According to DFT-PBEsol, Sr3BAsO3 (space group P63/mmc) has a lowest zone-centre optic mode frequency (negative when imaginary) of 60.28 1/cm, a ⟨ε_∞⟩ of 5.082, a direction-averaged n(0) of 2.254 and a birefringence (n_e − n_o) of -0.094.
At the DFT-HSE06 level, triclinic MgAs4O8 (space group P-1, #2) (remark: doubtful: it relaxed to a cell whose proportions differ from the given one's by over 8%) shows a lowest zone-centre optic mode frequency (negative when imaginary) of -211.0 1/cm.
At the HISS level, tetragonal HfZr2Ni (space group P4/mmm, #123) shows a lowest zone-centre optic mode frequency (negative when imaginary) of 101.4 1/cm.
At the DFT-PBEsol level, tetragonal CuGaCl4 (space group I-4, #82) (ε_biax = -1% in the (001) plane) shows a lowest zone-centre optic mode frequency (negative when imaginary) of 54.62 1/cm, a ⟨ε_∞⟩ of 3.424, a direction-averaged n(0) of 1.850 and a birefringence (n_e − n_o) of 0.087.
At the DFT-PBEsol level, tetragonal Sr4ZnIn (space group P4/mmm, #123) (-1.2% [001] uniaxial strain) shows a lowest zone-centre optic mode frequency (negative when imaginary) of 36.47 1/cm.
According to PET-OMAD-S (machine-learned potential), orthorhombic La2ScSi2 (space group Immm, #71) has a lowest zone-centre optic mode frequency (negative when imaginary) of 86.81 1/cm.
At the DFT-HSE06 level, monoclinic Mg3ZnSeTe3 (space group Cm, #8) (biaxially strained by +1.5% in the (100) plane, cell otherwise fixed) shows a lowest zone-centre optic mode frequency (negative when imaginary) of 45.08 1/cm.
According to rVV10, VMoSe3Te (space group P3m1) has a lowest zone-centre optic mode frequency (negative when imaginary) of 23.36 1/cm.